Simulation summary

single W adatom on Mn-substituted Cu(100) (Mn in 1/4 of the top layer) by GGA-PBEsol (remark: the adatom is metastable, as it's lower once it enters or rearranges the surface; functionals disagree on its spin; the added element's arrangement is assumed) => place-exchange energy with a surface atom -0.604 eV